compound  case  method  remark  result
Si(001)-(2×1)-H surface with SB steps (rebonded)  reaction SnH4(g) + H* → SnH3* + H2(g) (exchange with a surface group; the two bonds swap partners) at a surface Si atom that is rebonded to a step, 4.73 nm² cell  HSE06-D3(BJ)//r2SCAN+rVV10 with a ωB97M-V cluster correction  not checked against measurements; a lower path may exist  activation barrier from the adsorbed state 2.55 eV; ETS − E(separated reactants) 2.20 eV; reverse activation barrier measured from the adsorbed final state 2.70 eV; maximum uphill energy along the full pathway through desorption, from any state to any later one 2.55 eV
SiOCH model surface of methylated a-SiO2 (2.8 Si-CH3/nm², 1.4 OH/nm²)  reaction OH* + BuNH2 → C4H10N* + H2O (BuNH2 = butylamine), 1.45 nm² cell  ωB97M-V//r2SCAN+rVV10  r2SCAN+rVV10 missed its lab check on barriers; one patch of a glass that a learned potential made; the slab may have a lower form  Ea from the adsorbed state 1.57 eV; energy of the transition state with respect to the separated reactants 0.54 eV